{"compound": "CoPtGe2Si2", "space_group": "R-3m", "method": "r2SCAN+rVV10", "DOS within ~0.2 eV of EF [states/eV per atom]": 0.211}
{"compound": "Al2Ru3Ta", "space_group": "P4/mmm, tetragonal", "system": "in the unit cell of TaRu3In2", "method": "r2SCAN+SOC", "DOS within ~0.2 eV of EF [states/eV per atom]": 0.403}
{"compound": "Ni2RuTi", "space_group": "P4/mmm, tetragonal", "method": "DFT (LDA)", "DOS within ~0.2 eV of EF [states/eV per atom]": 1.109, "mean Fermi speed [10⁵ m/s]": 2.532}
{"compound": "VCdAg2Te4", "space_group": "I-42m, tetragonal", "system": "under uniaxial strain of -1.5% in the [001] direction", "method": "DFT (r2SCAN)", "DOS within ~0.2 eV of EF [states/eV per atom]": 0.396, "spin polarization near EF [%]": 82.94, "largest atomic spin magnetic moment [μ_B]": 1.615, "elastic strain energy [meV/atom]": 0.355, "axial stress under uniaxial loading (tensile positive) [GPa]": -0.235}
{"compound": "Ni2Mo3", "space_group": "C2/m, monoclinic", "system": "in the unit cell of Fe3Ni2", "method": "optB86b-vdW", "DOS within ~0.2 eV of EF [states/eV per atom]": 0.402}
{"compound": "AlIn3N3As", "space_group": "P3m1, trigonal", "method": "WC", "DOS within ~0.2 eV of EF [states/eV per atom]": 0.074}
{"compound": "Al3Ru2Ta", "space_group": "P4mm, tetragonal", "method": "DFT (LDA)", "DOS within ~0.2 eV of EF [states/eV per atom]": 0.365}
{"compound": "NbAg2Cu", "space_group": "P4/mmm", "method": "DFT (r2SCAN)", "DOS within ~0.2 eV of EF [states/eV per atom]": 0.559, "mean Fermi speed [10⁵ m/s]": 4.365, "spin polarization near EF [%]": -9.72, "largest atomic spin magnetic moment [μ_B]": 1.753, "directionally averaged bare plasma frequency [eV]": 4.707, "basal-plane Drude plasma energy ħω_p [eV]": 4.444}